formula; symmetry; case; functional; remark; energy of formation [eV/atom]
PrFeGe2; Cmcm, orthorhombic; -; GGA-PBEsol; -; -0.6
HfMn2P2; I4/mmm; -; r²SCAN; -; -0.7
Ba2MgCu3Sb2P2; Pmm2, orthorhombic; superlattice with 1/1 periodicity; HSE; doubtful: it includes the strain energy of another functional's geometry; -0.6
CaCo2SiGe; I4mm, tetragonal; -; LDA; doubtful: it includes the strain energy of another functional's geometry; -0.6
CdZn2BiSb; P3m1, trigonal; superlattice with 1/1 periodicity; r2SCAN-L; doubtful: it includes the strain energy of another functional's geometry; 0.0
BaSrIn2Sn2H2; Pc, monoclinic; superlattice with 2/2 periodicity; r²SCAN; -; -0.5
Rh6IrPt; P4/mmm, tetragonal; superlattice with 1/1 periodicity; rSCAN; doubtful: it includes the strain energy of another functional's geometry; 0.0
Cd4SeTe3; R3m, rhombohedral; -; LDA; doubtful: it includes the strain energy of another functional's geometry; -0.3